Simulation summary

orthorhombic GdAlO$_{3}$(100) contacted by fcc Cu(100) by r²SCAN+rVV10 with HSE06 band edges (remark: this method failed a lab check: a barrier's change between two metals on one substrate; 4f levels left out) -> electron barrier height 2.86 eV, hole barrier height 3.98 eV
rhombohedral KPrS$_{2}$(10-14) contacted by fcc Al(100), coincidence cell 2 by r²SCAN+rVV10 with HSE06 band edges (remark: this method failed a lab check: a barrier's change between two metals on one substrate; 4f levels left out) -> electron barrier height 0.848 eV, hole barrier height 2.23 eV
rhombohedral CaGa$_{2}$As$_{2}$(10-14) contacted by cubic Ca(100) by r²SCAN+rVV10 with HSE06 band edges (remark: this method failed a lab check: a barrier's change between two metals on one substrate) -> electron barrier height 0.589 eV, hole barrier height -0.186 eV
Cmcm YSi(010) on Pbcn AlTaO4(001) by r²SCAN+rVV10 with HSE06 band edges (remark: this method failed a lab check: a barrier's change between two metals on one substrate) -> electron barrier height 0.236 eV, hole barrier height 4.75 eV
hexagonal WS$_{2}$(0001) contacted by hexagonal YB$_{2}$(10-11) by r²SCAN+rVV10 with HSE06 band edges (remark: this method failed a lab check: a barrier's change between two metals on one substrate) -> electron barrier height 0.419 eV, hole barrier height 1.08 eV
amorphous Ta0.8Al0.2O2.3 on 4H-SiC by r²SCAN with hybrid band edges (remark: a learned potential made the glass; this method failed a lab check: barrier for electrons) -> electron tunneling barrier 0.256 eV
tetragonal AlInAs$_{2}$(100) [zincblende (110)] contacted by trigonal IrGe$_{4}$(10-11) by r²SCAN+rVV10 with HSE06 band edges (remark: this method failed a lab check: a barrier's change between two metals on one substrate) -> electron barrier height 0.607 eV, hole barrier height 0.791 eV
single-layer MoS$_{2}$/Ir(100) by r²SCAN+rVV10 with HSE06 band edges (remark: this method failed a lab check: a barrier's change between two contacts, against spectra) -> electron barrier height 0.855 eV, hole barrier height 1.22 eV
Pt(001) on MgO(110) (rock salt structure) by r²SCAN+rVV10 with HSE06 band edges -> electron barrier height 3.65 eV
SiGe(110)/Gd interface by r²SCAN with HSE06 band edges (remark: 4f levels left out) -> electron barrier height 0.547 eV, hole barrier height 0.487 eV
monoclinic Pb$_{2}$O$_{3}$(10-2) contacted by α2-Ti$_{3}$Al(10-10) by r²SCAN+rVV10 with HSE06 band edges (remark: this method failed a lab check: a barrier's change between two metals on one substrate) -> electron barrier height 0.188 eV, hole barrier height 1.80 eV
ZnSe(110)/Pb interface by r²SCAN with HSE06 band edges (remark: this method failed a lab check: a barrier's change between two contacts on one III–V crystal; this method failed a lab check: a barrier's change between two nitrides or other such compounds on Si or Ge) -> electron barrier height 0.902 eV, hole barrier height 1.39 eV [lab value: Pb on ZnSe: Schottky barrier for electrons = 1.16 eV (300 K, n-type)]
tetragonal BaSe$_{3}$(100) contacted by tetragonal MoO$_{2}$(100) by r²SCAN+rVV10 with HSE06 band edges (remark: this method failed a lab check: a barrier's change between two metals on one substrate) -> electron barrier height 0.833 eV, hole barrier height 1.02 eV
Fm-3m Au(111) on P2/c Lu2WO6(100) by r²SCAN+rVV10 with HSE06 band edges (remark: this method failed a lab check: a barrier's change between two metals on one substrate) -> electron barrier height 1.74 eV, hole barrier height 3.01 eV
P6/mmm NdGa2(0001) on C2/m Lu2Si2O7(010) by r²SCAN+rVV10 with HSE06 band edges (remark: this method failed a lab check: a barrier's change between two metals on one substrate; 4f levels left out) -> electron barrier height 1.13 eV, hole barrier height 5.59 eV
InGaAs$_{2}$(110)/Mo interface by r²SCAN with HSE06 band edges (remark: this method failed a lab check: a barrier's change between two contacts on one III–V crystal; this method failed a lab check: a barrier's change between two nitrides or other such compounds on Si or Ge) -> electron barrier height -0.216 eV, hole barrier height 0.735 eV
single-layer ZrNCl/Ti(10-11) by r²SCAN+rVV10 with HSE06 band edges (remark: the sheet didn't stay whole; this method failed a lab check: a barrier's change between two contacts, against spectra) -> electron barrier height -0.326 eV, hole barrier height 3.21 eV
single-layer phosphorene/Ti(10-10) by r²SCAN+rVV10 with HSE06 band edges (remark: the sheet didn't stay whole; this method failed a lab check: a barrier's change between two contacts, against spectra) -> electron barrier height 1.06 eV, hole barrier height 0.459 eV
rhombohedral B$_{6}$As(10-11) contacted by hexagonal NbN(10-10) by r²SCAN+rVV10 with HSE06 band edges (remark: this method failed a lab check: a barrier's change between two metals on one substrate) -> electron barrier height 0.988 eV, hole barrier height 2.40 eV
CuPd(110) on TiO2(101) (rutile structure) by r²SCAN+rVV10 with HSE06 band edges -> electron barrier height 0.686 eV
tetragonal BiOF(001) contacted by bcc Li(100) by r²SCAN+rVV10 with HSE06 band edges (remark: this method failed a lab check: a barrier's change between two metals on one substrate) -> electron barrier height 0.509 eV, hole barrier height 3.69 eV
InP(110)/Nb interface by r²SCAN with HSE06 band edges (remark: this method failed a lab check: a barrier's change between two contacts on one III–V crystal; this method failed a lab check: a barrier's change between two nitrides or other such compounds on Si or Ge) -> electron barrier height 0.283 eV, hole barrier height 1.05 eV
orthorhombic AlInN$_{2}$(010) [wurtzite (10-10)] contacted by cubic TaC(100) by r²SCAN+rVV10 with HSE06 band edges (remark: this method failed a lab check: a barrier's change between two metals on one substrate) -> electron barrier height 0.529 eV, hole barrier height 1.99 eV
InP(110)/Sb interface by r²SCAN with HSE06 band edges (remark: this method failed a lab check: a barrier's change between two contacts on one III–V crystal; this method failed a lab check: a barrier's change between two nitrides or other such compounds on Si or Ge) -> electron barrier height 0.379 eV, hole barrier height 0.957 eV